Computed values

compound & symmetry & system & method & remark & result \\
\hline
Sn$_{2}$Ni$_{3}$CuAu & Cm & - & DFT-r2SCAN & - & lattice constant a 11.77 Å; lattice constant b 3.944 Å; lattice constant c 5.132 Å; density 10.17 g/cm³; mean distance to the nearest neighbour 2.472 Å; β of the conventional cell 112.5 ° \\
Ga$_{5}$As$_{4}$Sb & Cm & Al dopant on a Ga site (site 2 of 5), site fraction 1/15 & DFT-r2SCAN & - & lattice constant a 7.054 Å; lattice constant b 4.077 Å; lattice constant c 16.80 Å; mean distance from the doped site to its 4 nearest neighbours 2.473 Å; change in volume per atom -0.123 % \\
A15 V3Ge & Pm-3n & Mo substituting for V, 8.33% Mo & DFT-r2SCAN & - & lattice constant a 4.753 Å; mean distance from the doped site to its 14 nearest neighbours 2.772 Å; change in volume per atom 1.083 % \\
Rh$_{2}$UGe$_{2}$ & Cmme & As dopant on a Ge site (5-fold site), site fraction 1/12 & DFT-PBEsol & not the ground state & lattice constant a 5.815 Å; lattice constant b 5.822 Å; lattice constant c 10.05 Å; mean distance from the doped site to its 5 nearest neighbours 2.444 Å; change in volume per atom -0.243 % \\
BiY$_{4}$As$_{2}$Se & P2/m & Lu dopant on an Y site (next to 3 As, 2 Bi and 1 Se), site fraction 1/16 & DFT-r2SCAN & - & lattice constant a 7.244 Å; lattice constant b 4.182 Å; lattice constant c 7.305 Å; mean distance from the doped site to its 6 nearest neighbours 2.936 Å; change in volume per atom -0.433 % \\
InGa4As3Sb2 & R3m & Ge substituting for Ga (next to 3 As and 1 Sb), 1 in 12 & DFT-r2SCAN & - & lattice constant a 4.232 Å; lattice constant c 51.42 Å; mean distance from the doped site to its 4 nearest neighbours 2.624 Å; change in volume per atom 0.914 % \\
BaCuO6I & P312 & - & DFT-r2SCAN & - & lattice constant a 5.156 Å; lattice constant c 5.801 Å \\
Zn$_{2}$TiMg & P4/mmm & In dopant on a Zn site, site fraction 1/16 & DFT-r2SCAN & - & lattice constant a 4.367 Å; lattice constant c 3.401 Å; mean distance from the doped site to its 14 nearest neighbours 2.998 Å; change in volume per atom 1.739 % \\
ZrRuP & P31m & - & DFT-r2SCAN & - & lattice constant a 6.443 Å; lattice constant c 3.812 Å \\
Sr2CaPt4Ga3 & C222 & Au substituting for Pt (site 3 of 3), 1 in 12 & DFT-PBEsol & - & lattice constant a 6.174 Å; lattice constant b 5.979 Å; lattice constant c 11.25 Å; mean distance from the doped site to its 5 nearest neighbours 2.884 Å; change in volume per atom 1.446 % \\
Ti$_{5}$HfN$_{5}$ & P$\bar{1}$ & O dopant on a N site (site 1 of 3), site fraction 1/15 & DFT-r2SCAN & - & lattice constant a 4.284 Å; lattice constant b 5.271 Å; lattice constant c 6.068 Å; mean distance from the doped site to its 6 nearest neighbours 2.231 Å; change in volume per atom 0.270 % \\
Mg3ZrAu2 & Pmc21 & - & DFT-PBEsol & - & lattice constant a 4.600 Å; lattice constant b 8.450 Å; lattice constant c 5.824 Å \\
Ni$_{8}$PtCoFe$_{2}$ & P2/m & - & DFT-PBEsol & - & lattice constant a 5.010 Å; lattice constant b 3.500 Å; lattice constant c 7.891 Å \\
Al$_{3}$In$_{2}$BAs$_{6}$ & Cm & Ge dopant on an In site (site 2 of 2), site fraction 1/6 & DFT-r2SCAN & - & lattice constant a 13.34 Å; lattice constant b 4.008 Å; lattice constant c 11.34 Å; mean distance from the doped site to its 4 nearest neighbours 2.487 Å; change in volume per atom -0.873 % \\
InZn$_{2}$AgTe$_{4}$ & I$\bar{4}$2m & - & DFT-r2SCAN & - & lattice constant a 6.324 Å; lattice constant c 12.52 Å \\
SrMg2Zn2 & I4/mmm & - & DFT-r2SCAN & - & lattice constant a 4.459 Å; lattice constant c 12.08 Å \\
Ta$_{2}$Ti$_{2}$C$_{3}$ & P$\bar{1}$ & Sn dopant on a Ta site, site fraction 1/8 & DFT-r2SCAN & - & lattice constant a 3.139 Å; lattice constant b 5.328 Å; lattice constant c 5.449 Å; mean distance from the doped site to its 5 nearest neighbours 2.368 Å; change in volume per atom 1.145 % \\
Sn$_{3}$CuAu$_{2}$ & Cmcm & - & DFT-r2SCAN & - & lattice constant a 4.232 Å; lattice constant b 22.48 Å; lattice constant c 5.456 Å \\
ZrMoSi & Pnma & - & DFT-r2SCAN & - & lattice constant a 6.986 Å; lattice constant b 3.523 Å; lattice constant c 8.219 Å; density 7.068 g/cm³; mean distance to the nearest neighbour 2.599 Å; shortest distance between two atoms 2.523 Å \\
montroydite (mercury oxide) & - & Sn dopant on a Hg site, site fraction 1/16 & r²SCAN+rVV10 & - & lattice constant a 6.753 Å; lattice constant b 5.388 Å; lattice constant c 3.499 Å; mean distance from the doped site to its 2 nearest neighbours 2.027 Å; change in volume per atom -0.715 % \\
Ga$_{3}$In$_{4}$P$_{7}$ & Cm & - & DFT-r2SCAN & - & lattice constant a 6.993 Å; lattice constant b 4.037 Å; lattice constant c 23.30 Å \\
InCu$_{2}$LaGe & P4/nmm & - & DFT-r2SCAN & - & lattice constant a 4.293 Å; lattice constant c 10.62 Å; density 7.697 g/cm³; mean distance to the nearest neighbour 2.638 Å; shortest distance between two atoms 2.388 Å \\
Ti4CoAl3 & Cm & - & DFT-PBEsol & - & lattice constant a 10.58 Å; lattice constant b 2.997 Å; lattice constant c 9.087 Å; density 4.560 g/cm³; mean distance to the nearest neighbour 2.597 Å; mean distance from Co to its 12 nearest neighbours 2.706 Å \\
CoBaSeSO$_{8}$ & Cm & - & DFT-r2SCAN & doubtful: two programs disagree under PBEsol & lattice constant a 8.182 Å; lattice constant c 7.840 Å; β of the conventional cell 96.29 ° \\